Simulation summary

DFT (r2SCAN) predicts that lanthanum palladium germanide (LaPd₂Ge) (space group Pnma) has a particle elongation (Gibbs–Wulff construction) of 1.04, a flatness of the Wulff construction of 1.11, a dominant facet family's share of the equilibrium crystal shape (ECS) area of 25 %, a mean surface energy of the equilibrium morphology of 1.083 J/m^2, a formation energy E_f of 5 nm NPs of -0.744 eV per atom and a Wadell sphericity of the Wulff polyhedron of 0.95.
r2SCAN+U predicts that vanadium oxide (V₃O₇) (space group C2/c) has a crystal density of 3.59 g/cc and a ΔE vs. competing phases of 1 meV per atom. In the lab, it shows a density of 3.61 g/cm³.
RPBE gives calcium platinum arsenide (CaPt₅As) (space group R3̄) (remark: +0.35 eV on another face) an O adsorption energy (RPBE) of 0.91 eV.
DFT (r2SCAN) gives ZrFeAl (space group Imma) (transition: Curie) an energy of the spin-disordered state relative to the magnetically ordered state of 175 meV per spin, a local magnetic moment size in the magnetically disordered state relative to the ordered state of 101 % and a pressure change on spin disordering of 0.0 GPa.
hybrid DFT (HSE06) predicts that indium molybdenum rhenium oxide (In₁₈Mo₂ReO₃₆) (space group P3̄) has a computed VBM–CBM gap of 1.6 eV.
DFT (r2SCAN) predicts that the (010) surface of TiRuO4 (space group Cmmm) (remark: on (010), next to O) has a dissociative chemisorption energy of H₂ with fragments on neighbouring sites at the r²SCAN level of -1.81 eV.
DFT (r2SCAN) predicts that the (021) surface of nickel vanadium oxide (NiV₉O₁₅) (space group P1̄) has a vacuum work function of 3.9 eV.
DFT (r2SCAN) predicts that the (102̄) surface of Zn₁₂HfGe₅O₂₄ (space group P1) has a specific surface energy of 1.1 J/m^2.
r2SCAN+U gives K2Li3FeO4 (space group P21/c) a bulk modulus K of 63 GPa.
DFT (r2SCAN) predicts that hafnium zirconium ruthenium nitride (Hf₂₇Zr₂₆RuN₅₄) (space group P1̄) has a magnetic moment of 0.0 μ_B/atom.
DFT (PBEsol) predicts that titanium silicide (Ti₃Si₄) (space group Cmcm) has a modulus of rigidity of 86 GPa and a modulus of elasticity in tension of 216 GPa.
DFT (r2SCAN) gives the (110) surface of Nowotny–Juza LiZnP an ionisation energy of 4.2 eV.
hybrid DFT (HSE06) predicts that PbMgO3 (space group R3c) has a computed VBM–CBM gap of 2.1 eV.
DFT (r2SCAN) predicts that the Fe-Co-Al compound FeCo₂Al₄ (space group I4/mmm) has a bulk modulus K of 133 GPa.
DD-r2SCANH with spin-orbit coupling gives RbK3Li12Si4O16 (space group I4/m) a computed VBM–CBM gap of 9.1 eV.
DFT (r2SCAN) predicts that Ag2GaBS4 (space group I-4) has an average volume per atom of 19 Å^3/atom.
r2SCAN+rVV10 predicts that the (210) surface of ordered MgTe₀.₈S₀.₂ (space group I4̄) has an ionisation energy of 6.0 eV.
DFT (r2SCAN) predicts that Fe4GaAl3 (space group I4/mmm) (elements: metals) has a minimum anti-site pair energy of -0.04 eV.
r2SCAN+rVV10 gives lanthanum osmium palladium antimonide (La₁₆OsPd₁₅Sb₃₂) (space group I4̄2m) a magnetic moment of 0.0 μ_B/atom.
DFT (r2SCAN) gives the (310) surface of La3Ni6Al2 (space group Im-3m) a specific surface energy of 1.1 J/m^2.
r2SCANh predicts that Hf₂SnN MAX phase has a magnetic moment of 0.0 μ_B/atom.
DFT (r2SCAN) gives the (001) surface of ruthenium aluminum silicide (Ru₄AlSi₃) (space group I4/mmm) (slab: large) a DFT-r2SCAN CO adsorption energy of -1.049 eV.
hybrid DFT (HSE06) gives chalcopyrite CdSiAs2 (space group I-42d) a computed VBM–CBM gap of 1.5 eV. In experiments on it, the band gap is 1.6 eV (chalcopyrite, 298 K).
DFT (r2SCAN) predicts that calcium niobium oxide (CaNb₂O₄) (space group Pmma) has a magnetic moment of 0.0 μ_B/atom.